DFT results

r2SCAN molecular dynamics run on initially bare TiN(100), then modified (added O: 8.4 per nm²), recoil ejection of TiO from the surface, kick along the outward normal to the group TiO as a whole with ligands that it shared with its neighbours, which has 5 Ti-N and 1 O-Ti bonds to the surface and whose Ti lies 1.80 Å below the highest atom, 0.71 nm² cell at 0 K, one trajectory after a recoil of 13.85 eV finished: force on TiO at 8.37 fs (positive back toward the surface) = 5.25 eV/Å, force on TiO at 17.6 fs (positive back toward the surface) = 6.32 eV/Å, force on TiO at 28.06 fs (positive back toward the surface) = 3.82 eV/Å, force on TiO at 39.82 fs (positive back toward the surface) = 2.65 eV/Å, force on TiO at 52.42 fs (positive back toward the surface) = 1.43 eV/Å, force on TiO at 67.57 fs (positive back toward the surface) = 1.04 eV/Å